First-principles data

1. Sr3Hf2SnO9 (space group P-3m1): PBEsol (remark: doubtful) hole conductivity effective mass (directional harmonic mean) 1.162 mₑ
2. MgO (space group Fm-3m), +1% uniaxial strain along [111]: PBEsol electron effective mass m* 0.34 mₑ
3. cubic ZnNi3 (space group Pm-3m, no. 221): r2SCAN+rVV10 atomic volume 11.0 Å³ per atom
4. trigonal manganese germanium nitride (space group P3m1, no. 156): HSEsol (remark: not the ground state) net spin moment 1.21 Bohr magnetons per atom
5. rhombohedral PbB2GeO6 (space group R-3, no. 148), -1.5% biaxial strain in the (0001) plane: PBEsol strain energy 4.190 meV atom⁻¹, average in-plane stress (σxx + σyy)/2 (tensile > 0) -3.869 GPa
6. trigonal PtNiAsI (space group P3m1, no. 156), at 4 GPa: MACE-MPA-0 (machine-learned potential) (remark: doubtful: it relaxed to a cell whose proportions differ from the given one's by over 8%) atomic volume 19.1 Å³ per atom
7. Ba2ZrTiO6 (space group P4mm): LDA atomic volume 13.3 Å³ per atom
8. tetragonal ordered Hf0.5Zr0.5O2 (space group P-4m2, no. 115), -0.75% biaxial strain in the (001) plane: LDA atomic volume 10.5 Å³ per atom